YGa3N4 [I-42m, tetragonal] | PBEsol | theoretical bandgap energy: 1.7 eV